## Pb2ZnSeTe2 in I4mm, in the Pb2CdSeTe2 lattice
r2SCAN results
mean NN distance: 2.835 Å
⟨d⟩ from the Zn site to its 6 NNs: 2.994 Å

## Co2PdSi6 in P-3m1
WC results
average DOS within approximately ±0.2 eV of the Fermi level: 0.249 states/eV per atom